Computed values

With PET-MAD-S 1.6 (machine-learned potential), we obtain for a substitutional sulfur impurity at the selenium site (SSe) (site 3 of 4) in HfSn3Se8 (No. 10) (1 in 16) (remark: doubtful: it includes the strain energy of another functional's geometry) a ΔE_sub of -0.14 eV.

With LDA, we obtain for ZrGeSi2N4O2 (No. 1) (remark: doubtful) a conduction-band effective mass of 0.96 m_0.

With PBEsol, we obtain for Sc substituting for Zr in Zr2V3Fe (R-3m) (25% Sc) a lattice constant a of 5.163 Å, a unit-cell edge length c of 11.88 Å, an average nearest-neighbor distance at the 16-coordinate dopant site of 2.997 Å and a volumetric strain based on volume per atom of -0.474 %.

With PBE, we obtain for a substitutional germanium impurity at the arsenic site (GeAs) in ordered AlP0.5As0.5 (No. 160) (1 in 7) a ΔE_sub of 2.00 eV.

With PBEsol, we obtain for Pb substituting for Al in Sc2GaAlO6 (R3) (1 in 4) a cell spin magnetic moment of 0.998 μB and a maximum site-projected spin moment of 0.244 μB.

Calculations on the (1 0 0) facet of TiAu2 (No. 139) (5.1 Å film) with PBEsol yield an electron work function of 4.33 eV.

Calculations on ordered Sn0.1875Ge0.5625Si0.25 (No. 156) with GFN1-xTB (tight binding) yield a Voigt–Reuss–Hill shear modulus of 26.06 GPa, a VRH-averaged elastic modulus E of 69.20 GPa, an elastic stiffness coefficient c11 of 101.2 GPa, an elastic stiffness coefficient c12 of 52.59 GPa, an elastic stiffness coefficient c13 of 42.41 GPa and an elastic stiffness coefficient c33 of 126.0 GPa.

With r2SCAN, we obtain for a 2D form of palladium thiophosphate (Pd3P2S8) (No. 164) (1 layer) a conduction-band effective mass of 1.74 m_0.